Simulation summary

PdPTe [Cm], neutral Te monovacancy, supercell of 24 atoms
functional: LDA
electronic density of states near the Fermi level (within about 0.4 eV): 0.433 states/eV per atom